Calculated properties

monoclinic (P21/c) ZrO2 with Zn on 6.25% of the cation sites and compensating vacancies on 3.12% of the O sites (stress-free, one quasi-random Zr30Zn2O62 cell) was studied in HSE06 (remark: not checked against measurements), where its orientationally averaged ε∞ equals 4.42.
Within HSE06 ΔSCF on r2SCAN+rVV10 geometries, an O atom (in CH2O; bonded to C, and to Si of the surface; accepting an H bond from N) of reacted HCHO (turned into CH4NO (with NH2 from the slab, on Si)) on NH2/NH-terminated β-Si3N4(0001) with 6.0 NH2 nm⁻² and 6.0 NH nm⁻² (0.67 nm⁻² coverage) (remark: its lab check passed, but had no case like this; other products may be lower) is found to have an O 1s core-level binding energy (CLBE, from the surface's pre-adsorption vacuum level, aligned to one measured peak) of 535.54 eV.
a substrate-free HfO2 film 5 cation layers thick, cut parallel to the (101) plane of the tetragonal P42/nmc crystal (hkl in the 3.6 × 3.6 × 5.2 Å cell setting, 4 H2O/45 Å² adsorbed on each face) was studied in r2SCAN+rVV10 (remark: this method missed its lab check; it may have no barrier to the lower form; only metastable), where its surface energy γ (mean of both faces, relative to the crystal and free H2O at 0 K) equals -0.31 J/m² and its integral adsorption energy per H2O, starting from the uncovered film (negative for exothermic uptake) equals -1.304 eV.
Within scalar-relativistic PBE0, a free pair of neutral carbon and argon atoms (lowest state found, E(AB) − E(A) − E(B)) (remark: not checked against measurements) is found to have an interaction potential at an internuclear distance of 1.4 Å of 3.886 eV, an interaction potential at an internuclear distance of 1.5 Å of 2.529 eV, an interaction potential at an internuclear distance of 1.6 Å of 1.661 eV, an interaction potential at an internuclear distance of 1.8 Å of 0.698 eV, an interaction potential at an internuclear distance of 2 Å of 0.255 eV and an interaction potential at an internuclear distance of 2.2 Å of 0.061 eV.
Sc-doped SrTiO3 perovskite with 1 Sc on Ti sites and 1 interstitial hydrogen per 4 f.u. (0 K clamped monodomain response, lowest-energy atomic arrangement found, zero-stress geometry in P1, axes apc ≤ bpc ≤ cpc) was studied in PBEsol (remark: the same calculation in r2SCAN+rVV10 missed its lab check; the cell is polar, so this may be a frozen ferroelectric's response; omits the quantum motion that keeps real SrTiO3 non-polar), where its b-axis relative permittivity between −1 and +1 MV/cm equals 117, its ΔPb at 1 MV/cm (stiffer polarity) equals 9.33 μC/cm², its ESD at 1 MV/cm along b (stiffer bias polarity) equals 3.33 J/cm³, its electric-field-induced polarisation under 1 MV/cm in the more polarisable sense of the b axis equals 11.29 μC/cm² and its Wst (1 MV/cm, E ∥ b, softer sense) equals 3.72 J/cm³.
Within r2SCAN+rVV10, Ga_Se defect in a free-standing GaSe monolayer (remark: not checked against measurements) is found to have a neutral formation energy referenced to solid Ga and solid Se of 3.38 eV, a zero-charge formation energy in Ga-rich growth conditions of 2.12 eV and a zero-charge formation energy in Se-rich growth conditions of 4.64 eV.
Within RPBE//r2SCAN+rVV10, the reaction O-H* + AlMe2Cl → O-AlMeCl* + CH4 (first ligand exchange) on α-cristobalite SiO2(101) with 4.9 Q3 silanols (single Si-OH) per nm² (1.63 nm² surface cell) (remark: r2SCAN+rVV10 missed its lab check on barriers) is found to have an energy barrier measured from the adsorbed state of 0.55 eV, a transition state energy with respect to the isolated reactants of 0.05 eV and an Eb,rev referenced to the adsorbed products of 1.97 eV.
Within PBEsol, wurtzite AlN with Ca on 4.17% of the cation sites and Ta on 2.08% of the cation sites (stress-free, one quasi-random Al45Ca2TaN48 cell) is found to have a longitudinal wave velocity along the c axis at constant electric displacement of 9.95 km s⁻¹.
Within r2SCAN, an O atom (bonded to 4 In; to 3 In without the defect; 3.79 Å from the defect) at an O vacancy holding one H (charge -1; as H on metal; the missing O was bonded to 3 In and 1 Zn; nearest metals In at 1.7 Å, Zn at 2.1 Å, In at 2.5 Å, In at 2.6 Å and In at 3.4 Å) in amorphous In-Ga-Zn oxide (In:Ga:Zn = 5:1:3) (remark: not checked against measurements; a learned potential made the glass; it may ionize in a larger cell; metals trap two of the electrons, and in HSE06 such forms are almost never as stable as charge +1; without the cell's charged background, about 0.2 eV higher per unit of positive charge; with the core hole its sign may differ) is found to have an initial-state O 1s binding energy relative to the average for oxygen in the defect-free film of 0.38 eV and an initial-state chemical shift of the O 1s XPS binding energy from the same atom's defect-free value of 0.40 eV.
Within r2SCAN, a Zr interstitial (Zr(i)) in zirconium monosilicide (ZrSi) (#63) (remark: this method missed its lab check on diffusion in compounds; its lowest form is Zr on Si's site plus Si interstitial; a lower path may exist) is found to have a c-axis migration barrier of 1.29 eV, a c-axis diffusion activation energy Q, E_f + Em, stoichiometric composition at 300 °C of 9.47 eV and an Em (∥ c) from the lowest metastable minimum on the path of 0.37 eV.
An O atom (bonded to 2 Ga and 1 Zn; 2.90 Å from the defect) at an O vacancy holding two H (charge 0; as two H on metals; the missing O was bonded to 1 Ga and 3 Zn; nearest metals Zn at 1.7 Å, Zn at 1.9 Å, Zn at 2.5 Å, Ga at 3.1 Å and In at 3.4 Å) in amorphous InGaZnO4 was studied in HSE06 on r2SCAN geometries (remark: such values missed their lab check; a learned potential made the glass; the sign means little, as η is near 1), where its C_Q(¹⁷O) equals 4.94 MHz.
Within RPBE//r2SCAN+rVV10, the reaction In* + 3 F* + 3 HBr(g) → In vacancy + InBr3(g) + 3 HF(g) at a top In atom (originally bonded to 3 O and 3 F) on fluorinated bixbyite In2O3(111), with 3.4 F per nm² (1.78 nm² cell) (remark: r2SCAN+rVV10 missed its lab check on which materials etch) is found to have an overall ΔE per removed atom of 1.56 eV.
A Ga atom (bonded to 4 O; 3.89 Å from the defect) at an O vacancy holding one H (charge -1; as H on metal; the missing O was bonded to 3 Ga; nearest metals Ga at 1.4 Å, Zn at 2.0 Å, Ga at 2.3 Å, Zn at 3.0 Å and Ga at 3.2 Å) in amorphous In-Ga-Zn oxide (In:Ga:Zn = 1:2:1) was studied in HSE06 on r2SCAN geometries (remark: such values missed their lab check; a learned potential made the glass; metals trap two of the electrons, and in HSE06 such forms are almost never as stable as charge +1; the sign means little, as η is near 1), where its gallium-71 quadrupolar coupling C_Q equals 15.8 MHz.
Within HSE06, boron-doped wurtzite GaN (16.7% of cation sites) (fully relaxed, single Ga40B8N48 SQS, single domain) (remark: not checked against measurements) is found to have an elastic tensor component C11 of 410 GPa, an elastic tensor component C12 of 142 GPa, an elastic tensor component C13 of 102 GPa, an elastic tensor component C33 of 408 GPa and an elastic tensor component C44 of 112 GPa.
gaseous NbI4 (name: niobium tetraiodide) was studied in r2SCAN-D4//ωB97X-D3(BJ) (remark: not checked against measurements), where its vertical IP equals 6.89 eV, its first adiabatic ionization energy equals 7.00 eV and its electron affinity (adiabatic) equals 2.87 eV.
gaseous VI2 (name: vanadium diiodide) was studied in CCSD(T)//ωB97X-D3(BJ) (remark: not checked against measurements; a large triples correction), where its vertical IP equals 8.85 eV.
Cu_Ga + H near the interface of amorphous Al2O3 on amorphous InGaZnO4 (within non-crystalline InGaZnO4, 1.9 Å from interface no. 1) was studied in HSE06 (remark: one site in one model; a metastable level; includes a wider rearrangement of the stack; its depth differs with its charge; this method missed its lab check), where its +3/+2 CTL referenced to the VBM of amorphous InGaZnO4 equals 1.04 eV.
An O atom (bonded to 2 In and 2 Zn; 2.89 Å from the defect) at interstitial H (charge -1; as a hydroxyl; nearest metals Zn at 2.4 Å, Zn at 2.5 Å, In at 2.6 Å, In at 2.8 Å and In at 3.0 Å) in amorphous In-Ga-Zn-O (In:Ga:Zn = 2:1:1) was studied in r2SCAN (remark: not checked against measurements; a learned potential made the glass; metals trap two of the electrons, and in HSE06 such forms are almost never as stable as charge +1; without the cell's charged background, about 0.2 eV higher per unit of positive charge; with the core hole its sign may differ), where its initial-state O 1s binding energy relative to the average for oxygen in the defect-free film equals -0.10 eV and its initial-state chemical shift of the O 1s XPS binding energy from the same atom's defect-free value equals -0.22 eV.
Cr(CO)6 on unpassivated, bare Cu(111) (not dissociated, surface concentration 1.14E14 cm-2) was studied in rev-vdW-DF2 (remark: the same calculation in r2SCAN+rVV10 missed its lab check; at best metastable, as a reacted form is lower in r2SCAN+rVV10), where its adsorption energy (negative if bound) equals -0.30 eV.
Si at the Σ5 (310)[001] symmetric tilt boundary in body-centred cubic Mo (1.27 solute atoms/nm²) was studied in PBEsol (remark: the same calculation in r2SCAN missed its lab check), where its strongest-binding-site segregation energy, relative to the most stable site in bulk Mo (negative if bound) equals -0.48 eV.
an O vacancy near the interface of amorphous SiO2 on amorphous InGaZnO4 (model 2) (0.5 Å into the amorphous InGaZnO4 from interface 2, total charge 0, reaction: among the atoms of the O vacancy + H2, a step that breaks In-Si, Zn-O and H-H and forms In-O, In-O, In-O, In-H, Zn-O, Zn-O and Si-H) was studied in HISS (remark: one path at one site in one model; a more direct path may be much lower; not checked against measurements), where its forward energy barrier equals 1.27 eV and its energy of the transition state relative to the final state equals 2.24 eV.
Within r2SCAN + a Boltzmann size-effect model, TiNi2Cu (#59) ((001) top surface, current along [100], single crystal, fully diffuse surfaces, setting with a < b) (remark: not checked against measurements; its bulk resistivity comes from a calculation that missed its lab check) is found to have a resistivity at 295 K for a film thickness of 5 nm of 16.7 micro-ohm cm, a resistivity at 295 K for a film thickness of 10 nm of 13.4 micro-ohm cm and a resistivity at 295 K for a film thickness of 20 nm of 11.8 micro-ohm cm.
the Σ75 (7-51)[11-2] symmetric tilt grain boundary in CsCl-type NiAl was studied in RPBE (remark: not checked against measurements; the cut leaves faces that lie above the crystal's plain ones; may depend on the cell's size), where its separation work equals 2.37 J/m².
Within PBE0-D3(BJ)/SMD//B3LYP-D4, the aqueous reaction HF + SiCl(OSiH3)3 → SiFCl(OSiH3)2 + SiH3(OH) (undissociated molecules at 1 mol/L in pure water, no explicit solvent) (remark: checked against only a few measurements; the continuum hydrates HF too weakly) is found to have a Gibbs free energy of reaction at 25 °C of -17.1 kJ mol⁻¹.